Simulation summary

According to r²SCAN, an O atom (bonded to 1 In, 1 Ga and 1 Zn at 1.85 to 2.08 Å) in a-InGaZnO4 at a low density of 5.24 g/cm³ (defect-free, quenched sample 4) (remark: such values missed their lab check; a learned potential made the glass) has a ¹⁷O quadrupolar coupling constant C_Q of 5.48 MHz and an asymmetry η_Q of the quadrupole coupling tensor of 0.36.